First-principles data

formula, space group, case, theory, remark, result
ZrSiO4, I41/amd, "La on Zr's site next to interstitial H, in its lowest form at each charge", HSE06 hybrid DFT, not checked against measurements, "relaxation volume (charge 0) 19.2 Å³; slope of the formation energy with tensile biaxial strain in the (001) plane (charge 0) -379 meV/%; slope of the formation energy with tensile strain under uniaxial stress along [100] (charge 0, minimum over orientations) -217 meV/%; slope of the formation energy with tensile strain under uniaxial stress along [100] (charge 0, maximum over orientations) -145 meV/%"
gaseous MgCp(OSiMe3), -, name: (cyclopentadienyl)(trimethylsiloxo)magnesium, ωB97X-D3(BJ), -, zero-point energy 5.452 eV
3C-silicon carbide, -, "Nᵢ, charge state +1, 2 unpaired electrons", r2SCAN meta-GGA, -, on-site force constant of N (softest direction) 8.3 eV/Å²; on-site force constant of N (intermediate direction) 30.2 eV/Å²; on-site force constant of N (stiffest direction) 52.9 eV/Å²
first-formed intermediate en route to Si-N bond rupture when HF attacks Si(NH₂)₂(OH)-NHSiH₃ (a cluster representing silicon nitride) in water, -, "6 further explicit waters, etchant at 1 mol/L, associative path; at this point: adduct", B3LYP-D4/C-PCM, -, Si-N distance (bond to the leaving group) 1.731 Å
surface reaction Co(CO)₃(NO)(a) → Co(CO)₃(a) + NO(a) on Si-terminated CoSi₂(111) with Cl preadsorbed at 8.1 atoms nm⁻², -, 1.12 nm² surface supercell, RPBE//rev-vdW-DF2, "the surface itself rearranges; the clean surface's value is doubtful; only an estimate, as no saddle converged", "energy of the transition state less that on the clean surface, both relative to the gas 1.97 eV"
bixbyite indium(III) oxide, "Ia3̄, No. 206", "Zn_In-V_In pair, 6-fold O-coordinated In site (mean distance 2.18 Å) and 6-fold O-coordinated In site (mean distance 2.19 Å), total magnetic moment 3 μB for q = +1 and 2 μB for q = 0", r2SCAN meta-GGA, the same atoms are lower as another defect; the spin is unsure; the host also self-traps holes; such energies were too low in their lab check, vertical photoionization energy (hole release from charge +1) 0.69 eV
HfO₂ (hafnia), "Pca2₁, No. 29", "Mg_Hf, charge -1, spin 1/2, about C1 symmetry, nucleus: Hf with 7 O at 2.02 to 2.26 Å, 2.26 Å from the atom with the most spin", HSE06 hybrid DFT, this charge is never the stable one; the electron may be partly the host's own; the isotropic part lacks core polarization, principal ¹⁷⁷Hf hyperfine value (smallest in size) -14.1 MHz; principal ¹⁷⁷Hf hyperfine value (middle in size) -15.1 MHz; principal ¹⁷⁷Hf hyperfine value (largest in size) -16.7 MHz
"amorphous mixed oxide of indium, gallium and zinc in the atomic proportions 1:1:2", -, "Zn atom (bonded to 4 O; to 5 O without the defect; 2.57 Å from the defect) at an O vacancy (charge 0; the missing O was bonded to 2 In and 2 Zn; nearest metals Zn at 1.6 Å, In at 1.9 Å, In at 2.4 Å, Zn at 2.6 Å and Ga at 3.3 Å)", r2SCAN meta-GGA, such values missed their lab check; a learned potential made the glass, quadrupole coupling C_Q of ⁶⁷Zn 17.8 MHz; field-gradient asymmetry η 0.75
"isolated Au_ad on Cu(110) (biaxial tension, ε = 1.5%)", -, -, DFT (PBEsol), not checked against measurements, hopping diffusion barrier in the easiest direction 0.403 eV; hopping diffusion barrier in the second easiest direction 1.214 eV; barrier for exchange with a surface atom 0.407 eV
cuprite (copper(I) oxide), -, "Cl_O-Zn_Cu pair, ground-state structure at each charge state q", DD-r²SCAN, not checked against measurements, transition level above valence band (+1/0) 0.27 eV; pressure coefficient of the transition level's height above the valence band (+1/0) -89 meV/GPa; pressure coefficient of the transition level's depth below the conduction band (+1/0) 109 meV/GPa
gaseous SnMe2Br, -, name: bromodimethyltin, binary-encounter-Bethe (BEB) theory on G0W0 levels//ωB97X-D3(BJ), not checked against measurements, total electron-impact ionization cross section at 70 eV 15.4 Å²; total electron-impact ionization cross section at 100 eV 14.4 Å²; total electron-impact ionization cross section at 200 eV 10.7 Å²; total electron-impact ionization cross section at 500 eV 5.99 Å²; total electron-impact ionization cross section at 1000 eV 3.56 Å²
gas-phase protolysis Pt(acac)2 + (CH3)3CNH2 → Pt((CH3)3CNH)(acac) + Hacac, -, "Hacac: acetylacetone (enol), acac: acetylacetonate", r²SCAN-D4//ωB97X-D3(BJ), the same calculation in ωB97M-V missed its lab check on activation energies; the saddle lies below the separated products, "activation enthalpy at 298 K (from separated reactants, singlet path) 74.5 kJ/mol"
ferroelectric o-phase (Pca21) ZrO₂ (001) layer between two grounded W (110) contacts, -, "8 cation planes thick, bcc W strained to fit the film, abrupt single-domain model, polarization counted from cubic fluorite, with 1/2 H added for each outermost cation at its top interface", TASK on r²SCAN+rVV10 geometries, not checked against measurements, difference between the polarities in the two interfaces' mean electron barrier (polarized up minus down) -0.10 eV
"amorphous mixed oxide of indium, gallium and zinc in the atomic proportions 5:1:3", -, "Zn atom (bonded to 5 O at 2.03 to 2.12 Å), pristine, quenched model 5", HSE06 on r²SCAN geometries, such values missed their lab check; a learned potential made the glass, quadrupole coupling C_Q of ⁶⁷Zn 16.4 MHz
ligand redistribution TaBr₅(g) + GeH₄(g) → TaHBr₄(g) + GeH₃Br(g), -, -, transition-state theory with Eckart tunneling on PBE0-D3(BJ)//ωB97X-D3(BJ), not checked against measurements, "log10 of the rate constant in cm³ molecule⁻¹ s⁻¹ (100 °C, high-pressure limit) -24.0; log10 of the rate constant in cm³ molecule⁻¹ s⁻¹ (200 °C, high-pressure limit) -21.8; log10 of the rate constant in cm³ molecule⁻¹ s⁻¹ (300 °C, high-pressure limit) -20.2; log10 of the rate constant in cm³ molecule⁻¹ s⁻¹ (400 °C, high-pressure limit) -19.2"
"wurtzite ZnO doped with Hf (4.17% of cation sites), charge-compensated by cation vacancies (4.17% of cation sites)", -, "zero stress, one Zn₄₄Hf₂O₄₈ special quasirandom structure (SQS)", r²SCAN+rVV10, -, mean bond length of Hf 1.973 Å